crystal, space group, system, theory, remark, result
reaction 3 NbSi2(s) + NbH3Cp2(g) → 4 NbC(s) + 6 SiC(s) + 13/2 H2(g), -, -, optB88-vdW//rev-vdW-DF2, "this method missed its lab check, putting depositions too far uphill", ΔE_elec of reaction -5.25 eV; ΔG at 200 °C with each gas at 1 bar -9.25 eV; ΔG at 300 °C with each gas at 1 bar -9.82 eV; ΔG at 400 °C with each gas at 1 bar -10.40 eV
vapor-phase elimination of atomic Br from CClBrI to give CClI, -, -, ωB97M-V//ωB97X-D3(BJ), not checked against measurements, bond dissociation energy at 0 K 2.30 eV
gaseous SnMe(NMe2)2, -, name: bis(dimethylamido)(methyl)tin, ωB97M-V//ωB97X-D3(BJ), spin-contaminated, N 2p component of the MO emptied upon vertical ionization 32 %; Sn 5p component of the MO emptied upon vertical ionization 31 %; Sn 5s component of the MO emptied upon vertical ionization 17 %; C 2p component of the MO emptied upon vertical ionization 8 %; H 1s component of the MO emptied upon vertical ionization 8 %; root-mean-square orbital radius r_rms of the electron removed by vertical ionization 2.2 Å
"a-InGaZnO₄ (low density, 4.75 g/cc)", -, "O atom (neighbours Zn at 1.85 Å (which has 3 O), Ga at 1.90 Å (4 O), In at 2.12 Å (3 O); 2.68 Å from the defect) at an O vacancy (charge 0; the missing O was bonded to 2 In and 1 Zn; nearest metals In at 2.1 Å, In at 2.2 Å, Zn at 2.5 Å, Zn at 2.8 Å and Zn at 3.6 Å)", DFT (r2SCAN), such values missed their lab check; a learned potential made the glass, electric quadrupole coupling constant C_Q of the O-17 nucleus 4.88 MHz; quadrupole asymmetry parameter η 0.76
HI adsorbed on I-precovered Mo(110) with 6.2 I atoms per nm², -, 1.12 nm² cell, RPBE//rev-vdW-DF2, the same calculation in rev-vdW-DF2 missed its lab check on clean surfaces; an adsorbed state may be short-lived, change in adsorption energy relative to the clean surface (positive = weaker binding) 0.94 eV
"SiH₂/W(110), clean surface", -, "coverage 0.88 per nm², reacted: split into Si (on W) and 2 × H (on W), 2 Si-H bonds opened", vdW-DF2, the same calculation in r2SCAN+rVV10 missed its lab check; other products may be lower, reactive adsorption energy from the gas (negative if exothermic) -4.03 eV
Ta₂Si, I4/mcm, 0.2 at.% excess Si, r2SCAN + dilute-defect thermodynamics, this method missed its lab check on diffusion in compounds, "effective Ea of diffusion by the Ta vacancy mechanism at 300 °C, basal plane, sum of formation and migration energies 4.90 eV; effective activation energy for divacancy-mediated diffusion in the basal plane at 300 °C (formation + migration) 7.72 eV; in-plane (basal) effective diffusion activation energy for interstitial Ta at 300 °C, sum of formation and migration energies 9.90 eV"
GaP, F-43m, "Mg substituting for Ga at the (110) antiphase boundary, after sliding sideways from the ideal structure, charge -1", r2SCAN (VASP), -, Bader charge of Mg at the site nearest the fault plane 1.5 e; minimum Mg–P separation for the site nearest the fault plane 2.443 Å; off-center displacement of Mg at the site closest to the fault plane 0.14 Å; Bader charge of Mg far from the fault 1.5 e; distance from Mg to its nearest P neighbor in the bulk-like region far from the fault 2.457 Å; off-center displacement of Mg far from the fault 0.00 Å
the aqueous cleavage of the In-O bond of In(OH)2(H2O)-OIn(OH)2(H2O) (a cluster model of In2O3) by HO2⁻ (keeping its O-O bond), -, "3 further explicit waters, etchant at 1 mol/L, a path on which the metal first binds the new group", ωB97M-V/C-PCM//B3LYP-D4, "this method missed its lab check; no saddle was found, so a constrained structure stands in for it; includes the metal's uptake of water; the metal may hold too few waters; forms with a further bridge, which can be much lower, were left out", ΔG of TS1 for In-O bond formation at 25 °C with respect to the separate reactants -82.1 kJ/mol
first saddle point along the Si–O bond-breaking path for Si(OH)₂F-OSi(OH)₃ (SiO₂ cluster model) + F⁻ in water, -, "3 further explicit waters, etchant at 1 mol/L, associative path; at this point: Si-F forms", B3LYP-D4/C-PCM, -, "length of the Si–O bond to the leaving group 1.631 Å; magnitude of the imaginary wavenumber 168 cm-1; r(Si–F, forming) 2.166 Å; forming bond–leaving group bond angle 85 deg"
C, Fd-3m, "interstitial Mg, neutral, 1e20 defects/cm³", r2SCAN + T-matrix and Boltzmann transport, this method missed its lab check, avg. phonon-defect relaxation rate 1/τ_def (f = 4 THz) 2.2 ns⁻¹; avg. phonon-defect relaxation rate 1/τ_def (f = 6 THz) 23 ns⁻¹; avg. phonon-defect relaxation rate 1/τ_def (f = 8 THz) 300 ns⁻¹; avg. phonon-defect relaxation rate 1/τ_def (f = 12 THz) 280 ns⁻¹; avg. phonon-defect relaxation rate 1/τ_def (f = 16 THz) 240 ns⁻¹; avg. phonon-defect relaxation rate 1/τ_def (f = 24 THz) 200 ns⁻¹
gas-phase dissociation Te(SMe)2⁻ → Te(SMe)⁻ + SMe, -, -, ωB97M-V//ωB97X-D3(BJ), not checked against measurements, ΔE_diss(0 K) 1.19 eV